NaLuO₂ in I4₁/amd, tetragonal, (001) face, t_film = 10.1 Å by WC -> ionization energy 4.4 eV
rock-salt sodium iodide, (110) face, t_film = 11.3 Å by DFT (PBE) -> ionization energy 5.5 eV [measured: NaI (Fm-3m): ionisation energy 7.26 eV (photoelectric threshold)]
α-platinum dioxide in P-3m1, trigonal, two-dimensional structure, 4 monolayers by PBE0@PBE -> ionization energy 8.5 eV
2H-silicon carbide in P6₃mc, hexagonal, (10-10) face, hydrogen-terminated film, 10.7 Å thick by HSE06@PBE -> ionization energy 5.5 eV